{"compound": "H interstitial in 3:1:2 (In:Hf:Zn) amorphous In-Hf-Zn oxide", "method": "HSE06 (relaxed in HSE06)", "remark": "a learned potential made the glass; not checked against measurements; the RPA puts such levels lower in energy", "inter-sample SD of the (+1/-1) defect transition level from each charge state's minimum-energy site (non-hydride configurations excluded at q = -1) [eV]": 0.13}
{"compound": "cubic gallium monoarsenide", "system": "complex of a missing As atom and Ga-site B (VAs–BGa), charge 0, spin 1/2, about Cs symmetry, nucleus: Ga with 4 As at 2.45 to 2.47 Å, 3.63 Å from the atom with the most spin, mean of 3 alike", "method": "DFT-HSE06", "remark": "this charge is never the stable one; the isotropic part lacks core polarization", "gallium-69 hyperfine parameter along the principal axis of weakest coupling [MHz]": 315, "⁶⁹Ga A-tensor eigenvalue of intermediate magnitude [MHz]": 318, "⁶⁹Ga principal hyperfine coupling constant (largest in magnitude) [MHz]": 341}
{"compound": "an extra Ni atom in amorphous LaAlO3", "system": "charge +1, Fermi level at mid-gap, mean over cells' lowest sites", "method": "r²SCAN+rVV10 on r²SCAN geometries", "remark": "not checked against measurements; a learned potential made the glass", "solution energy referenced to bulk Ni [eV]": 1.05, "E_sol (ref. free Ni atom) [eV]": -3.80}
{"compound": "SiH2Cl2* → SiH2Cl* + Cl*, Co/Si-terminated CoSi(100), 0.6 iPr-dad nm⁻² precoverage", "system": "1.56 nm² cell, iPr-dad: 1,4-diisopropyl-1,4-diazabutadiene", "method": "harmonic transition-state theory on optB88-vdW//rev-vdW-DF2", "remark": "the same calculation in rev-vdW-DF2 missed its lab check on clean surfaces' barriers; an adsorbed state may be short-lived; the barrier may be far too high, as the path may not begin at the reactant's lowest pose", "log10 kf(200 °C) in s⁻¹": 7.5, "log10 kf(300 °C) in s⁻¹": 8.4, "log10 kf(400 °C) in s⁻¹": 9.1}
{"compound": "hexagonal La2O3", "space_group": "P-3m1", "system": "Si on La's site next to interstitial H, charge +2", "method": "DFT-r2SCAN", "remark": "such values missed their lab check", "initial-state O 1s BE shift vs. the perfect crystal (avg. of 2 atoms, 3.7 Å from defect center) [eV]": 0.19}
{"compound": "the reaction HCOOH* → COOH* + H* on Ir(211) precovered with 9.1 CO per nm²", "system": "1.09 nm² cell", "method": "r²SCAN+rVV10//rev-vdW-DF2", "remark": "the same calculation in rev-vdW-DF2 missed its lab check on clean surfaces' barriers; any barrier to entering the layer is left out", "Ea,app (from the gas-phase reactant) [eV]": -0.15}
{"compound": "wurtzite zinc monoxide", "system": "complex of H at an interstitial site and O-site N (H_i–N_O), total spin moment of 1 μB in the +3 charge state and 0 μB in the +2 charge state", "method": "HISS", "remark": "one charge is never the lowest (negative U); the pair isn't bound at some charges; from an extrapolated curve; such barriers missed their lab check, and real ones can be far lower", "classical electron capture barrier at charge +3 from the configuration coordinate diagram [eV]": 0.27}
{"compound": "α-AlF3(01-12) at its fivefold site", "system": "ligand transfer F* + SiBr4 → Br* + SiFBr3, which hands Br to a top Al atom (originally bonded to 5 F), 1.92 nm² cell", "method": "transition-state theory on r²SCAN+rVV10", "remark": "this method missed its lab check on barriers; the products lie above the transition state", "log10 of the rate per vacant site in s⁻¹ for barrier crossing from the gas phase, 1 Torr and 250 °C": 4.0, "log10 of the rate per vacant site in s⁻¹ for barrier crossing from the gas phase, 1 Torr and 350 °C": 3.4, "log10 of the rate coefficient in s⁻¹ for crossing the activation barrier from the adsorbed state, 150 °C": 9.8, "log10 of the rate coefficient in s⁻¹ for crossing the activation barrier from the adsorbed state, 250 °C": 10.4, "log10 of the rate coefficient in s⁻¹ for crossing the activation barrier from the adsorbed state, 350 °C": 10.7}
{"compound": "GeO2 in non-crystalline form", "system": "one HF molecule, most favorable site in one cell, center to nearest glass atom 2.44 Å before insertion, shortest contact after insertion 1.61 Å for H–O, no thermal motion", "method": "r²SCAN+rVV10", "remark": "a learned potential made the glass", "ω_harm of the guest (highest mode, fixed host) [cm⁻¹]": 3170, "rigid-host harmonic frequency ω of guest mode 2 (in descending order of frequency) [cm⁻¹]": 920, "3rd highest harmonic frequency of the guest (host atoms fixed) [cm⁻¹]": 760, "4th highest harmonic eigenfrequency of the guest with the glass immobilised [cm⁻¹]": 230, "5th highest harmonic eigenfrequency of the guest with the glass immobilised [cm⁻¹]": 170, "6th highest harmonic eigenfrequency of the guest with the glass immobilised [cm⁻¹]": 110}
{"compound": "pristine β-Si3N4(0001)", "system": "I atom (in H2ISi; bonded to Si, and to Si of the surface) of reacted SiH2I2 (split into H2ISi (on N and Si) and I (on Si)), surface concentration Γ = 0.67 nm⁻²", "method": "r²SCAN ΔSCF on r²SCAN+rVV10 geometries", "remark": "not checked against measurements; the surface is metastable, as it has a lower form; other products may be lower", "I 3d5/2 BE shift (reference: I attached to Si in SiH2I2 vapor) [eV]": -0.06, "initial-state term of ΔEB(I 3d5/2) relative to I attached to Si in SiH2I2 gas [eV]": 1.38, "final-state term of ΔBE(I 3d5/2) vs. gas-phase SiH2I2 (reference I bonded to Si) [eV]": -1.44}
{"compound": "amorphous InGaZnO_x (In/Ga/Zn molar ratio 2/3/1)", "system": "O atom (bonded to 1 In and 2 Ga at 1.93 to 2.17 Å), quenched structure 4, no defects", "method": "DFT-r2SCAN", "remark": "such values missed their lab check; a learned potential made the glass", "¹⁷O QCC (C_Q) [MHz]": 1.95, "EFG asymmetry parameter η": 0.85}
{"compound": "amorphous Ga-Zn oxide (Ga:Zn = 1:5)", "system": "O atom (bonded to 4 Zn; 2.93 Å from the defect) at an O vacancy holding one H (charge +1; as H on metal; the missing O was bonded to 4 Zn; nearest metals Zn at 1.6 Å, Zn at 2.0 Å, Zn at 2.1 Å, Zn at 2.9 Å and Zn at 3.5 Å)", "method": "DFT-r2SCAN", "remark": "such values missed their lab check; a learned potential made the glass", "¹⁷O QCC (C_Q) [MHz]": 1.55, "EFG asymmetry parameter η": 0.57}